PBEsol gives Ga substituting for Ge (6-fold site) in CuMn2Ge2 in P2/c (1 in 12) a length of lattice vector a of 3.993 angstrom, a b lattice parameter of 6.682 angstrom, a unit cell dimension c of 4.955 angstrom, an average distance from the impurity site to the 6 nearest atoms of 2.511 angstrom and a ΔV_atom/V_atom of 0.276 %.